Crystal  Symmetry  Functional  ΔE(VB1–VB2) [eV]
NaGaNbP3O12  R3c, No. 161  DFT (r2SCAN)  0.08